* In-Ga-O in the amorphous phase (In:Ga at. ratio 3:1), In atom (bonded to 6 O; 3.40 Å from the defect) at an O vacancy holding one H (charge +1; as H on metal; the missing O was bonded to 4 In; nearest metals In at 2.0 Å, In at 2.2 Å, In at 2.4 Å, In at 2.6 Å and In at 3.3 Å): r2SCAN (remark: not checked against measurements; a learned potential made the glass; without the cell's charged background, about 0.2 eV higher per unit of positive charge; with the core hole its sign may differ) initial-state In 1s core-level shift (CLS) from the mean In binding energy in the defect-free film 0.06 eV, initial-state indium 1s core-electron binding energy minus that of the same atom without the defect 0.03 eV
* amorphous In-Ga-Zn oxide (In:Ga:Zn = 3:1:1), In atom (bonded to 6 O; 3.53 Å from the defect) at an O vacancy (charge 0; the missing O was bonded to 1 In and 2 Ga; nearest metals In at 1.5 Å, Ga at 1.6 Å, Ga at 2.4 Å, Zn at 2.7 Å and In at 3.4 Å): r2SCAN (remark: not checked against measurements; a learned potential made the glass; with the core hole its sign may differ) initial-state In 1s core-level shift (CLS) from the mean In binding energy in the defect-free film 0.07 eV, initial-state indium 1s core-electron binding energy minus that of the same atom without the defect 0.14 eV
* amorphous In-Ga oxide (In:Ga = 2:1), In atom (bonded to 6 O; 2.54 Å from the defect) at interstitial H (charge -1; as a hydroxyl; nearest metals In at 2.4 Å, In at 2.5 Å, In at 2.5 Å, In at 2.9 Å and Ga at 3.2 Å): r2SCAN (remark: not checked against measurements; a learned potential made the glass; it may ionize in a larger cell; metals trap two of the electrons, and in HSE06 such forms are almost never as stable as charge +1; includes a lasting rearrangement of the glass; without the cell's charged background, about 0.2 eV higher per unit of positive charge; with the core hole its sign may differ) initial-state In 1s core-level shift (CLS) from the mean In binding energy in the defect-free film 0.07 eV, initial-state indium 1s core-electron binding energy minus that of the same atom without the defect -0.14 eV
* amorphous In2O3, In atom (bonded to 5 O; 3.99 Å from the defect) at an O vacancy (charge 0; the missing O was bonded to 4 In; nearest metals In at 2.0 Å, In at 2.2 Å, In at 2.5 Å, In at 2.5 Å and In at 3.4 Å): r2SCAN (remark: not checked against measurements; a learned potential made the glass; it may ionize in a larger cell; with the core hole its sign may differ) initial-state In 1s core-level shift (CLS) from the mean In binding energy in the defect-free film -0.18 eV, initial-state indium 1s core-electron binding energy minus that of the same atom without the defect 0.05 eV
* a-InGaZnO (In:Ga:Zn = 10:1:1), In atom (neighbours O at 2.07, 2.10, 2.25, 2.25, 2.26 and 2.39 Å; nearest metal Zn at 3.14 Å), defect-free, quenched sample 7: r2SCAN (remark: not checked against measurements; a learned potential made the glass) initial-state In 1s core-level shift (CLS) from the mean In binding energy in the defect-free film 0.12 eV